Calculated properties

LDA gives hexagonal thorium monosilicide (ThSi) (P63/mmc) (+3% axial strain in the [0001] direction) an average DOS within approximately ±0.2 eV of the Fermi level of 0.421 states/eV per atom, a Fermi-surface average of vF of 2.648 10⁵ m/s, an E(ε) − E(0) of 14.93 meV atom⁻¹ and a stress along the uniaxial loading direction (positive for tension) of 4.839 GPa. PBE predicts that FeCoNi (P2/m) (+1.6% uniaxial strain along [001]) has an average DOS within approximately ±0.2 eV of the Fermi level of 0.832 states/eV per atom, a spin polarization ratio near the Fermi energy of -63.19 %, a largest atomic spin magnetic moment of 2.663 μ_B, an E(ε) − E(0) of 2.616 meV atom⁻¹ and a stress along the uniaxial loading direction (positive for tension) of 4.731 GPa. r2SCAN predicts that tetragonal FeCoB2 (I-4m2) has an average DOS within approximately ±0.2 eV of the Fermi level of 0.313 states/eV per atom, a spin polarization ratio near the Fermi energy of -42.43 % and a largest atomic spin magnetic moment of 1.853 μ_B. PBEsol gives HfSnS4 (Cmmm) (+1.5% biaxial strain in the (001) plane) an average DOS within approximately ±0.2 eV of the Fermi level of 0.061 states/eV per atom, an E(ε) − E(0) of 3.696 meV atom⁻¹ and an average of the two in-plane principal stresses (tension taken as positive) of 1.814 GPa. PBE gives Sn2GeSi (Pmm2) an average DOS within approximately ±0.2 eV of the Fermi level of 0.061 states/eV per atom. PBEsol gives orthorhombic Ru3Pd2Ge2Si3 (Cmmm) (remark: doubtful) an average DOS within approximately ±0.2 eV of the Fermi level of 0.315 states/eV per atom. LDA predicts that Ti3IrSi4 (Pm) (-2.25% uniaxial strain along [100]) has an average DOS within approximately ±0.2 eV of the Fermi level of 0.600 states/eV per atom, an E(ε) − E(0) of 5.553 meV atom⁻¹ and a stress along the uniaxial loading direction (positive for tension) of -5.637 GPa. rev-vdW-DF2 predicts that CdSnTe2 (P4mm) has an average DOS within approximately ±0.2 eV of the Fermi level of 0.396 states/eV per atom and a Fermi-surface average of vF of 4.609 10⁵ m/s.